Computed values

| compound | case | theory | remark | E_V-referenced ε(+1/0) of bixbyite In₂O₃ [eV] |
|---|---|---|---|---|
| interstitial O defect in the near-interface region of an amorphous Al₂O₃/bixbyite In₂O₃(001) stack | at a depth of 0.4 Å in amorphous Al₂O₃ from interface 2, bonded to 2 Al + 1 In for q = +2 and to 4 Al for q = -2 | TASK | one site in one model; one charge is only metastable; the glass itself may hold the carrier; the defect moves or rebonds away from this site; its depth differs with its charge; the same calculation in HSE06 missed its lab check | 0.10 |